Calculated properties

Within HSE06+BSE, Sr3As2O8 (space group R-3m, No. 166) is found to have a binding energy of the lowest direct exciton of 0.745 eV, an energy of the lowest bright exciton of 5.482 eV and a refractive index at 589 nm with excitons of 1.864. Within r2SCAN meta-GGA, ordered In0.125Al0.875As0.625Sb0.375 (space group R3m, No. 160) is found to have a formation energy of -0.43 eV per atom.